First-principles data

| formula | symmetry | case | functional | remark | result |
|---|---|---|---|---|---|
| TiVO4 (1 0 0) | Cmmm | 9.8 Å film | PBE | - | electronic DOS in a window of about ±0.2 eV centered on the Fermi energy 0.332 states/eV per atom; spin polarisation in the vicinity of the Fermi level 97.24 %; largest local magnetic moment (spin contribution) 0.995 μB |
| Na3SbO4 | P-43n | Ge substituting for Sb, 1 in 4 | PET-OMat-S (machine-learned potential) | - | substitutional energy 0.6 eV |
| PtPd2 | P-3m1 | neutral Pd vacancy (next to 9 Pd and 3 Pt), 24-atom cell | PBE+D3(BJ)-ATM | doubtful | electronic DOS in a window of about ±0.4 eV centered on the Fermi energy 1.508 states/eV per atom |
| BaRh2AsP (1 0 0) | I4mm | 5.9 Å film | PW91 | doubtful: it includes the strain energy of another functional's geometry | surface formation energy 1.1 J/m² |